Simulation summary

Q: What does PET-OMat-S (machine-learned potential) give for TiNi₂Si₃ (I4/mmm, tetragonal)?
A: The lowest Γ-point phonon frequency excluding acoustic modes (imaginary reported as negative) is 94.35 cm-1.

Task: estimate the MS1 result for Pt2Si3 (P63/mmc) (+1% biaxial strain in the (10-10) plane).
Answer: cell volume per atom 16 Å3/atom

Task: estimate the PBEsol result for Ir₂PtNi (I4̄m2, tetragonal).
Answer: ΔE_f 0.0 eV atom⁻¹

Q: What does MACE-MPA-0 (machine-learned potential) give for V₇Ag (I4/mmm, tetragonal) (remark: without LO-TO splitting)?
A: The highest optical phonon frequency at Γ is 229 cm-1.

Q: What does MACE-MPA-0 (machine-learned potential) give for LaYIn2O6 (P4/mmm)?
A: The cell volume per atom is 14 Å3/atom.

Task: estimate the MEAM (force field) result for MnFeCoNi (R3m, rhombohedral).
Answer: C44 57.78 GPa, Poisson's ratio (Voigt–Reuss–Hill average) 0.337, aggregate compressional wave velocity V_P 5.711 km s⁻¹, isotropic aggregate V_S 2.833 km s⁻¹ and elastic Debye temperature θ_D 419.2 K
When MnFeCoNi (Fm-3m) is measured, the Poisson's ratio is 0.22 (polycrystal).

Q: What does HSE06+D3 give for C₃₄H₅₄Se₂ (P1̄, triclinic)?
A: The theoretical E_g (direct) is 3.470 eV and the hole eff. mass (directional harmonic avg.) is 3.137 mₑ.

Q: What does r2SCAN+SOC give for TiIn (P4/mmm, tetragonal)?
A: The DOS within ~0.2 eV of E_F is 1.157 states/eV per atom.

Q: What does PBEsol give for Cu₄LiAl (C2/m, monoclinic)?
A: The elastic Debye temperature θ_D is 381.6 K.

Q: What does r2SCAN give for CsNa₂As (Fm3̄m, cubic)?
A: The cell volume per atom is 29 Å3/atom.

Q: What does r2SCAN give for V5Ru3 (P4/mmm) (+0.75% biaxial strain in the (001) plane)?
A: The out-of-plane strain normal to (001) is -0.601 %.

Task: estimate the PBEsol result for Ba₂HfOS₃ (Immm, orthorhombic) (+1% biaxial strain in the (001) plane, other dimensions held).
Answer: strain energy per atom 2.943 meV atom⁻¹ and average in-plane normal stress (+ tensile, − compressive) 2.047 GPa

Q: What does r2SCAN give for InGa₆P₃As₄ (R3m, rhombohedral)?
A: The hole eff. mass (directional harmonic avg.) is 0.186 mₑ.

Q: What does HSE06+D3 give for C26H8Br2F14N2O4 (P-1) (at 2 GPa)?
A: The theoretical energy gap is 2.5 eV.

Task: estimate the PBEsol result for AgSeO₃ (P2₁/m, monoclinic) (on the lattice of AgTeO3).
Answer: bulk modulus B_0 33 GPa

Q: What does TM give for MgHfPtZn (P-42m)?
A: The DOS within ~0.4 eV of E_F is 0.390 states/eV per atom.